DFT results

When Na5GdMo4O16 [I41/a] is calculated with r²SCAN, the n(Gd 5d) per atom summed over filled states is 1.1, the occupied Gd 5d band center relative to the valence band maximum is -2.74 eV, the n(Gd 4f) per atom summed over filled states is 7.1, the occupied Gd 4f band center relative to the valence band maximum is -1.95 eV, the n(Mo 4d) per atom summed over filled states is 3.4 and the occupied Mo 4d band center relative to the valence band maximum is -3.55 eV.
When K2Ca2(CO3)3 [R3] is calculated with r²SCAN, the average net Bader charge per K atom is 0.88 e, the average net Bader charge per Ca atom is 1.66 e, the average net Bader charge per C atom is 2.33 e and the average net Bader charge per O atom is -1.34 e.
We ran r2SCAN+rVV10 on C20H20Cl2N2O4 [P-1] and found that its electron effective mass at 12° from the c axis is 30 mₑ and its me* at 19° from a is 43 mₑ.
When RhPtAl [I4mm] is calculated with r²SCAN, the distance between the nearest rhodium and aluminum atoms is 2.52 Å and the distance between the nearest platinum and aluminum atoms is 2.59 Å.
We ran r²SCAN on MoFe3 [Fm-3m] (remark: metallic, and in good metals electrons carry most of the heat) and found that its K/G is 2.17, its longitudinal elastic wave velocity (vl) is 6.11 km s⁻¹, its transverse elastic wave velocity vt is 3.26 km s⁻¹, its average speed of sound is 3.65 km s⁻¹, its θD is 467 K and its κ_min is 1.3 W/m-K.
When SrAg2As2 [I4/mmm] is calculated with r²SCAN, the plasma energy ħω_p is 3.03 eV, the root mean square (RMS) electron velocity on the Fermi surface is 4.66 ×10⁵ m/s, the resistivity–mean free path product (ρλ) is 28.0 ×10⁻¹⁶ Ω m², the minimum plasma energy ħω_p is 3.03 eV, the ωp,max is 3.04 eV and the product of bulk resistivity and mean free path (ρ0λ) along the optimal axis is 24.5 ×10⁻¹⁶ Ω m².
We ran r2SCAN shifted to the HSE06 gap on Ca6AsN2Br3 [C2/m] and found that its refractive index at 589 nm normal to the ab plane is 2.31, its b-axis refractive index at 589 nm is 2.34 and its index of refraction for a-polarized light (589 nm) is 2.35.
We ran r²SCAN on Ba3In2 [I4/mmm] and found that its PDOS(EF) of barium 5d orbitals per eV per atom of Ba is 0.35, its PDOS(EF) of indium 5s orbitals per eV per atom of In is 0.040 and its PDOS(EF) of indium 5p orbitals per eV per atom of In is 0.38.
When CaHf2Rh3 [P4/mmm] is calculated with r²SCAN, the N(EF) is 0.51 per eV per atom.
We ran r²SCAN on BaCa2V2O8 [R-3] and found that its calculated electronic band gap is 4.2 eV.
When Co2Pt [Pnma] is calculated with r²SCAN, the net magnetization is 1.32 T and the electron spin polarisation at εF is -72 %.
When C5H6ClCrNO3 [Cc] is calculated with r2SCAN+rVV10, the splitting of the top two valence bands is 0.00 eV.
When YAl2Ge [P4/mmm] is calculated with r²SCAN, the ε2 at 0.5 eV excluding the intraband (Drude) term is 99, the ε2 at 0.75 eV excluding the intraband (Drude) term is 82, the ε2 at 1 eV excluding the intraband (Drude) term is 42, the ε2 at 1.25 eV excluding the intraband (Drude) term is 28, the ε2 at 1.5 eV excluding the intraband (Drude) term is 26 and the ε2 at 2 eV excluding the intraband (Drude) term is 23.
When Ti4Mo3Cu [Pmmm] is calculated with r²SCAN, the PDOS(EF) of titanium 3d orbitals per eV per atom of Ti is 0.86, the PDOS(EF) of molybdenum 4d orbitals per eV per atom of Mo is 1.02 and the PDOS(EF) of copper 3d orbitals per eV per atom of Cu is 0.13.
When LaMgPt [P-62m] is calculated with r²SCAN, the shear modulus G is 25.1 GPa, the Young's modulus E is 67.8 GPa, the Poisson ratio is 0.35, the density is 8.43 g/cm^3, the bulk modulus B is 75.0 GPa and the universal anisotropy is 0.29.
When Mg3In2S6 [P3m1] is calculated with r2SCAN+rVV10, the hole effective mass mh* in the (001) plane is 2.1 mₑ and the hole mass parallel to the c-axis is 18 mₑ.
We ran r2SCAN+rVV10 on Cs4In2S5 [P-1] and found that its shear modulus G is 7.9 GPa, its Young's modulus E is 21.0 GPa, its Poisson ratio is 0.33, its density is 4.06 g/cm^3, its bulk modulus B is 19.6 GPa and its universal anisotropy is 1.5.
When K2Cu2UTe4 [C2/m] is calculated with r2SCAN+rVV10, the maximum spin moment within an atomic sphere is 2.27 μB.
We ran r²SCAN on La2RhPd [Amm2] and found that its ΔEf is -0.8 eV atom⁻¹.
When TaNbCS2 [P3m1] is calculated with r2SCAN+rVV10, the average interband ε₂ between 800 and 2500 nm is 15.
When barium germanate [P-1] is calculated with r²SCAN, the bulk modulus B0 is 63 GPa.
When C21H14N2O2 [P-1] is calculated with r2SCAN+rVV10 shifted to the HSE06 gap, the principal refractive index at 589 nm (44° from a) is 2.84, the principal refractive index at 589 nm (46° from a) is 1.78 and the principal refractive index at 589 nm (49° from b) is 2.37.
When Fr2NaVF6 [C2/m] is calculated with r2SCAN+U, the n(V 3d) per atom summed over filled states is 2.9, the occupied V 3d band center relative to the valence band maximum is -2.34 eV, the n(F 2p) per atom summed over filled states is 5.7 and the occupied F 2p band center relative to the valence band maximum is -4.41 eV.
When CaLa2VO6 [P21/c] is calculated with r2SCAN+U shifted to the HSE06 gap, the RI (long-wavelength limit) is 2.09, the clamped-ion dielectric permittivity ε(∞) is 4.36, the refractive index at a wavelength of 589 nm is 2.14, the Δn(λ → ∞) is 0.091, the Δn at 589 nm is 0.102 and the νd is 24.